[harmonic transition-state theory on r²SCAN+rVV10//rev-vdW-DF2] Ru(C2H5)(CO)2* fragmentation step giving Ru(C2H5)(CO)* + CO* on an Ru(10-11) slab (remark: the same calculation in rev-vdW-DF2 missed its lab check on barriers): log₁₀ of the forward rate constant k_f (s⁻¹) at 200 °C = 11.6, log₁₀ of the forward rate constant k_f (s⁻¹) at 300 °C = 11.8, log₁₀ of the forward rate constant k_f (s⁻¹) at 400 °C = 11.9, lg(k_rev/s⁻¹) at 300 °C, site-normalised, unit coverages = 10.0
[optB88-vdW//r²SCAN+rVV10] bare molybdenum(110), inhibitor layer of 1-hexyne (bound by BuCCH → C6H9* + ½ H2), 1.54 nm² surface unit cell (remark: r2SCAN+rVV10 missed its lab check on layers' densities and losses): reaction energy per added molecule from 3.9 to 4.6 per nm² = -2.78 eV, reaction energy per added molecule from 4.6 to 5.2 per nm² = -1.97 eV, reaction energy per added molecule from 5.2 to 5.9 per nm² = -2.06 eV, reaction energy per added molecule from 5.9 to 6.5 per nm² = -0.23 eV
[ωB97M(2)//PBE0-D3(BJ)] gas-phase reaction Pt(MeCp)Me3 + SiH4 → Pt(MeCp)HMe2 + SiH3Me (remark: not checked against measurements; oxidative addition wasn't searched): one-step barrier height in enthalpy at 298 K with respect to the free reactants = 181.9 kJ mol⁻¹
[RPBE//rev-vdW-DF2] decomposition of the BF adsorbate to B and F adatoms on rhodium (111): barrier height from the adsorbed reactant to the transition state = 2.69 eV
[ωB97M-V//ωB97X-D3(BJ)] gaseous Hf(NH2)2(NMe2)2, name: diamidobis(dimethylamido)hafnium (remark: not checked against measurements): VIE = 7.83 eV, IE_ad = 7.09 eV
[scalar-relativistic PBE0] single gas-phase pair of neutral Rb and Ru atoms, lowest-energy state found, with respect to the isolated atoms (remark: not checked against measurements): interaction energy at a separation of 0.7 Å = 795.3 eV, interaction energy at a separation of 0.8 Å = 493.5 eV, interaction energy at a separation of 0.9 Å = 306.6 eV, interaction energy at a separation of 1 Å = 190.4 eV, interaction energy at a separation of 1.1 Å = 119.7 eV, interaction energy at a separation of 1.2 Å = 75.93 eV
[r²SCAN with HSE06 band edges] wurtzite ZnO, Cr_i defect, chemical potentials referenced to the elemental phases (remark: a lower state may be missing; an unsure finite-size correction; not checked against measurements): energy of defect formation with the Fermi level at the gap centre = -0.15 eV, preferred defect charge q with the electron chemical potential at mid-gap = 3 e
[r²SCAN+rVV10//rev-vdW-DF2] SiI2CH3 surface species on a Mo3Si(110) slab with silicon termination (remark: the same calculation in rev-vdW-DF2 missed its lab check): formation energy relative to CH4(g), SiH4(g), HI(g) and H2(g) = -3.21 eV
[r²SCAN+rVV10] Hf single atom on pristine GaSe monolayer, free-standing, at the saddle point for penetration through the sheet (remark: the highest hop lies on one face, not in the crossing): deformation energy, E_def, of the 2D sheet = 1.64 eV
[transition-state theory on ωB97M(2)//PBE0-D3(BJ)] gas-phase reaction Ti(C5Me5)(OMe)3 + H2O → Ti(C5Me5)(OH)(OMe)2 + MeOH (remark: not checked against measurements; the barrier from the reactants' complex may be much higher): base-10 logarithm of the per-molecule reaction rate in s⁻¹ at 200 °C and p(co-reactant) = 100 Pa = -0.9, base-10 logarithm of the per-molecule reaction rate in s⁻¹ at 300 °C and p(co-reactant) = 100 Pa = -0.4, base-10 logarithm of the per-molecule reaction rate in s⁻¹ at 400 °C and p(co-reactant) = 100 Pa = -0.1
[ωB97M-V//ωB97X-D3(BJ)] gas-phase dissociative electron attachment e⁻ + PdCp → Pd + Cp⁻ (remark: not checked against measurements; a structure keeps a stray imaginary mode): reaction threshold energy from thermochemistry at 0 K = -0.06 eV
[r²SCAN with spin–orbit coupling + Boltzmann transport with a constant mean free path] Mg2Au [Pnma], crystal structure from r2SCAN, cell edges b, a, c in order of increasing length (remark: the same calculation in r2SCAN missed its lab check): apparent Hall density at T = 295 K based on the magnitude of the average R_H = 7.92 ×10²² cm⁻³, Hall mobility per nanometre of carrier mean free path (T = 295 K) = 0.688 cm2/V·s
[ωB97X-D3(BJ)] encounter complex for gas-phase conversion of WOF4 and AlCl3 into WOClF3 and AlCl2F by ligand exchange, S = 0: interatomic distance R(W-F) for the bond cleaved during the reaction = 1.84 Å, MBO(W–F) for the bond broken during the reaction = 1.09, interatomic distance R(Al-Cl) for the bond cleaved during the reaction = 2.26 Å, MBO(Al–Cl) for the bond broken during the reaction = 0.68, separation of the tungsten and chlorine atoms between which the reaction forms a bond = 2.52 Å, Mayer bond order for the tungsten–chlorine bond established in the course of the reaction = 0.59
[transition-state theory on HSE06-D3(BJ)//r²SCAN+rVV10] methylated amorphous SiO2 (a model of SiOCH), with 2.8 Si-CH3 and 1.4 OH per nm², reaction C6H15Si* + H2 → C6H16Si + H* at a full inhibitor layer of butyl(dimethylamino)dimethylsilane (bound by SiMe2(nBu)(NMe2) + H* → SiC6H15* + C2H7N; 0.7 per nm²), 1.45 nm² cell, gas at 10 Pa (remark: r2SCAN+rVV10 missed its lab check on layers' densities and losses; one patch of a glass that a learned potential made; the slab may have a lower form): log10 of the site-normalised net rate (s⁻¹) at 150 °C, parallel reactions not considered = -28.4, log10 of the site-normalised net rate (s⁻¹) at 250 °C, parallel reactions not considered = -22.5, log10 of the site-normalised net rate (s⁻¹) at 350 °C, parallel reactions not considered = -18.5, log10 of the site-normalised net rate (s⁻¹) at 450 °C, parallel reactions not considered = -15.6
[HSE06 on r²SCAN geometries] amorphous InGaZnO4 (a-InGaZnO4), O atom (bonded to 2 In and 1 Ga; 3.82 Å from the defect) at an O vacancy (charge 0; the missing O was bonded to 1 Ga and 2 Zn; nearest metals Ga at 1.5 Å, Zn at 1.5 Å, Zn at 2.2 Å, Ga at 3.2 Å and Ga at 3.6 Å) (remark: such values missed their lab check; a learned potential made the glass): C_Q (e²qQ/h) of ¹⁷O = -4.96 MHz
[r²SCAN ΔSCF on r²SCAN+rVV10 geometries] bare AlN(10-10) surface, Cl atom (in AlCl2; bonded to Al, and to Al of the surface) of reacted AlCl3 (split into AlCl2 (on Al and N) and Cl (on Al)), surface coverage 1.08 nm⁻² (remark: not checked against measurements; other products may be lower): Cl 2p3/2 binding energy shift relative to Cl bonded to Al in gas-phase AlCl3 = -1.26 eV, ΔBE_initial(Cl 2p3/2) vs. Cl bonded to Al in AlCl3(g) = 0.38 eV, Cl 2p3/2 BE shift due to final-state effects, referenced to Cl bound to Al in AlCl3 vapor = -1.64 eV